Calculated properties

reaction W((CH3)3CN)2(N(CH3)2)2* → W((CH3)3CN)2(N(CH3)2)* + N(CH3)2* on W(110) by optB88-vdW//rev-vdW-DF2 (remark: the same calculation in rev-vdW-DF2 missed its lab check) → forward barrier Ea,fwd, referenced to the adsorbed reactant 0.20 eV, TS energy vs. gas-phase reactant -4.41 eV
Ru_6 adsorbed on pristine rutile TiO₂(110), lowest form found, unreacted with the surface by r2SCAN+rVV10 (remark: this method missed its lab check; depends on the slab's thickness) → binding energy per atom relative to isolated adatoms (positive = bound) 1.94 eV, E_(N−1) + E1 − EN (adsorbed clusters and isolated adatom) 2.94 eV, E_f/atom, referenced to the bulk metal 2.22 eV, E_bind per atom, free-atom reference (positive = stable) 4.45 eV, fragmentation energy, N → 4 + 2 atoms, both fragments adsorbed 3.37 eV, fragmentation energy, N → 3 + 3 atoms, both fragments adsorbed 3.63 eV
bare C54-TiSi2(001), reaction [C4H9S]* + Hf(NMe2)4 → NMe2* + [C4H9S]Hf(NMe2)3 (Hf(NMe2)4 = tetrakis(dimethylamido)hafnium) at a full inhibitor layer of butanethiol (bound by BuSH → C4H9S* + H*; 5.1 per nm²), 1.57 nm² cell by rev-vdW-DF2//r2SCAN+rVV10 (remark: not checked against measurements; from a constrained structure, not a true saddle; the slab has a lower form) → TS energy relative to separated reactants 4.26 eV, energy barrier with respect to the adsorbed state 4.73 eV
gas-phase dissociative electron attachment e⁻ + AlMe2(nPr) → AlMe(nPr) + CH3⁻ by CCSD(T)//ωB97X-D3(BJ) (remark: not checked against measurements) → thermodynamic threshold energy at 0 K 3.50 eV
4H-SiC (P63mc), vacancy of Si next to interstitial H, 4H polytype, charge -2, spin 1/2, on the quasi-cubic site of Si, about C1 symmetry, nucleus: C with 4 Si at 1.87 to 1.90 Å, 2.91 Å from the atom with the most spin by HSE → smallest-magnitude principal component of the carbon-13 HFC tensor 12.2 MHz, principal ¹³C hyperfine coupling constant of intermediate magnitude 12.3 MHz, ¹³C hyperfine tensor eigenvalue with the largest absolute value 25.5 MHz, core-polarization contribution to the ¹³C isotropic hyperfine coupling constant -4.41 MHz
the gas-phase reaction AlCl(NH2)2 → AlCl(NH2) + NH2 by a collision-limit estimate on ωB97M(2)//PBE0-D3(BJ) (remark: not checked against measurements) → upper-bound log10 k(p→∞) at 200 °C, with k in s⁻¹ -31.1, upper-bound log10 k(p→∞) at 300 °C, with k in s⁻¹ -22.5, upper-bound log10 k(p→∞) at 400 °C, with k in s⁻¹ -16.5
the gas-phase protolysis B(CH3)3 + HCOOH → B(CH3)2(OCHO) + CH4 by r2SCAN-D4//ωB97X-D3(BJ) (remark: the same calculation in ωB97M-V missed its lab check on activation energies) → enthalpy barrier at 298 K with respect to the free reactants on the singlet potential energy surface 16.8 kJ mol⁻¹
rutile-type TiO₂ with 1 Sc and 1 Ta substituted on the Ti sublattice per 8-formula-unit cell, lowest arrangement found, stress-free, space group Cm by r2SCAN+rVV10 (remark: not checked against measurements; functionals give different space groups) → ECoN(Sc) 6, largest deviation of Sc from its ideal lattice site 0.00 Å, average bond length at the Ta sites 1.979 Å, shortest nearest-neighbour bond length at Ta sites 1.964 Å, ECoN(Ta) 6, largest deviation of Ta from its ideal lattice site 0.03 Å
gas-phase reaction AlH(NMe2)2 → AlH(NMe2) + NMe2 by ωB97M(2)//PBE0-D3(BJ) (remark: not checked against measurements) → BDE at 298 K 387.5 kJ mol⁻¹
Ru2NbAl (Fm-3m) by r2SCAN + Boltzmann transport (remark: this method missed its lab check; it has a gap in HSE06, so may be no metal) → electron mean free path at 295 K, ρλ/ρph 45.5 nm, electronic mean free path at 295 K, weighted by contribution to the current 48.7 nm
the Si-terminated fluorite CoSi2(111) / 7 atomic planes of Ta-terminated rock-salt TaN(111) / Si-terminated fluorite CoSi2(111) junction, listed from the bottom up, matched at 9:13:9 surface cells, strained by up to 0.4%, each crystal's close-packed rows turned from the last one's by 14° then 14°, the two leads aligned by r²SCAN (remark: an idealized interface; a lower structure may exist) → vertical distance between the facing atomic planes of TaN and the CoSi₂ below it 1.97 Å, minimum Si–N separation across the lower CoSi₂/TaN interface 3.29 Å, minimum Si–Ta separation across the lower CoSi₂/TaN interface 2.43 Å, minimum Co–N separation across the lower CoSi₂/TaN interface 3.30 Å, minimum Co–Ta separation across the lower CoSi₂/TaN interface 2.69 Å
bare Ru(0001), isopropoxodimethylaluminium adsorbed on a full inhibitor layer of acetylacetone (enol) (bound by Hacac → C5H7O2* + ½ H2; 2.5 per nm²), less one molecule per cell,, 1.57 nm² cell by r2SCAN+rVV10 (remark: not checked against measurements) → molecular adsorption energy, E(surface + molecule) − E(surface) − E(molecule) -1.74 eV